First-principles data

r2SCAN+rVV10 gives an isolated slab with 8 metal-atom layers built from bulk ferroelectric Pca21 Hf₀.₅Zr₀.₅O₂ in the (010) orientation (adsorbate-free, polar along c, Hf and Zr ordered in alternate layers) (remark: the same calculation in HSE06 missed its lab check; the k-mesh can miss a band edge) an ionisation potential from the bulk valence band maximum averaged over the two faces of 7.68 eV.

HSE06 on r2SCAN+rVV10 geometries predicts that a free-standing (101) film of 8 cation layers cut from polar orthorhombic (Pca21) ZrO2 (polar axis c, in-plane lattice relaxed, with areas as cut, bare, faces named by its polarization as cut) (remark: not checked against measurements; the film left that phase as it relaxed, and what it became depends on the search; the k-mesh can miss a band edge) has an ionization energy at the positive polar face of 6.16 eV, an ionization potential of the negatively polarized surface of 7.32 eV, an EA (positive polar face) of 2.01 eV, an E_vac − E_CBM at the negative polar face of 3.17 eV and a calculated bandgap energy (counting any surface states) of 4.15 eV.

r2SCAN+rVV10 gives a free-standing brookite TiO₂(001) slab with 10 cation layers (indices based on a 9.2 × 5.4 × 5.1 Å unit cell, bare surfaces) (remark: the same calculation in HSE06 missed its lab check; the k-mesh can miss a band edge) an ionisation potential from the bulk valence band maximum averaged over the two faces of 7.47 eV.

one-shot HSE06 on r2SCAN+rVV10 orbitals and geometries predicts that a freestanding nanosheet of polar Pmn2_1-phase HfO₂ with (100) faces and 12 cation layers (indices based on a 3.4 × 5.1 × 3.8 Å unit cell, bare surfaces) (remark: not checked against measurements; the k-mesh can miss a band edge) has an E_vac − E_VBM averaged over both surfaces of 6.38 eV, an average electron affinity (EA) of the top and bottom surfaces of 1.65 eV and a calculated bandgap energy (counting any surface states) of 4.73 eV.

one-shot HSE06 on r2SCAN+rVV10 orbitals and geometries predicts that a free-standing (01-11) film of 6 cation layers cut from hexagonal (P-3m1) La2O3 (indices based on a 3.9 × 3.9 × 6.1 Å unit cell, 2×1 supercell, coverage of 1 NH₃ per 55 Å² on each side) (remark: this method missed its lab check; sensitive to the arrangement of H; the k-mesh can miss a band edge) has an ionisation potential from the bulk valence band maximum averaged over the two faces of 5.89 eV.

one-shot HSE06 on r2SCAN+rVV10 orbitals and geometries gives an isolated slab with 6 metal-atom layers built from bulk ferroelectric Pca21 Hf₀.₅Zr₀.₅O₂ in the (100) orientation (polar axis c, Hf and Zr in alternate planes, 1×2 cell, bare, doped with 1 Sr for Hf and 1 O vacancy per 51 Å² cell, dopants in the middle layers) (remark: not checked against measurements; the k-mesh can miss a band edge) an ionisation energy (face with the higher vacuum level before doping) of 8.00 eV, an ionisation energy (face with the lower vacuum level before doping) of 8.42 eV, an electron affinity (face with the higher vacuum level before doping) of 2.93 eV, an electron affinity (face with the lower vacuum level before doping) of 3.35 eV and a calculated bandgap energy (counting any surface states) of 5.07 eV.

r2SCAN+rVV10 predicts that a free-standing (-201) film of 6 cation layers cut from β (C2/m) Ga2O3 (indexed on a 12.2 × 3.0 × 5.8 Å cell, 2×1 cell, with 1 × (O replaced by 2 F) on each face per 45 Å² cell) (remark: not checked against measurements; the k-mesh can miss a band edge) has an E_vac − E_VBM averaged over both surfaces of 9.31 eV, an average electron affinity (EA) of the top and bottom surfaces of 6.31 eV and a calculated bandgap energy (counting any surface states) of 3.00 eV.

r2SCAN+rVV10 gives a free-standing (100) film of 6 cation layers cut from body-centred tetragonal (P42/mnm) AlN (indexed on a 5.3 × 5.3 × 3.1 Å cell, bare) (remark: the same calculation in HSE06 missed its lab check; the k-mesh can miss a band edge) an ionisation potential from the bulk valence band maximum averaged over the two faces of 6.22 eV.